DFT results

compound & symmetry & theory & remark & formation enthalpy [eV/atom] \\
\hline
In2Ag3Bi2 & C2/m & DFT (r2SCAN) & doubtful: it includes the strain energy of another functional's geometry & 0.12 \\
ReSSe & P-6m2 & rVV10 & doubtful: it includes the strain energy of another functional's geometry & -0.14 \\
Al$_4$NPAs$_2$ & R3m & DFT-PBEsol & - & -0.44 \\
In$_3$Al$_4$P$_3$As$_4$ & R3m & DFT-PBEsol & - & -0.34 \\